Calculated properties

KCuTe (P6_3/mmc) by hybrid DFT (HSE06) => computed Eg^dir 1.65 eV